Computed values

the gas-phase dissociative electron attachment e⁻ + CrO2H(NMe2) → Cr(O)H(NMe2)⁻ + O by CCSD(T)//ωB97X-D3(BJ) (remark: not checked against measurements; a large triples correction) => thermochemical threshold at 0 K 4.48 eV
amorphous In-Ga oxide (In:Ga = 2:1), O atom (bonded to 4 In; 3.98 Å from the defect) at an O vacancy (charge 0; the missing O was bonded to 4 In; nearest metals In at 1.8 Å, In at 1.9 Å, In at 2.4 Å, In at 2.5 Å and Ga at 3.5 Å) by r²SCAN (remark: such values missed their lab check; a learned potential made the glass) => ¹⁷O C_Q 2.37 MHz, η_Q 0.82
(Ta, Li) co-doped rutile TiO2 with 3 Ta and 1 Li on Ti sites in 16 formula units, most stable configuration found, cell and ions fully relaxed, Cm symmetry, ideal rutile axes (a ≤ b) by r2SCAN+rVV10 (remark: not checked against measurements; the rutile cell can't hold a distortion that may lower it) => lattice parameter a 4.624 Å, lattice parameter b 4.624 Å, cell length c 2.970 Å, V_cell/Z 31.76 Å^3
diamond (C), Pt_C defect, charge -1, spin 3/2, about Td symmetry, nucleus: C with 4 C at 1.52 to 1.54 Å, 5.06 Å from the atom with the most spin, mean of 12 alike by HSE06 => carbon-13 contact hyperfine coupling 1.64 MHz, axial component b of the carbon-13 hyperfine tensor (A∥ = a + 2b) 0.35 MHz, atomic spin population (Voronoi partitioning) 0.006 electrons, atomic s spin population ρ_s (PAW sphere) 0.001 electrons, p-projected spin magnetization within the atom's PAW sphere 0.004 electrons